- HgZn7Se4S4 (Pm), +2% biaxial strain in the (001) plane: DFT (PBE) longest distance from Se to its first shell of neighbours 2.670 Å, strain normal to the (001) plane -1.200 %